At the rev-vdW-DF2 level, the dissociation step *CHCHCHCCCHO → *CHCCCHO + *C2H2 on the (110) facet of Mo (remark: this method missed its lab check) shows an activation barrier from the adsorbed reactant of 0.42 eV.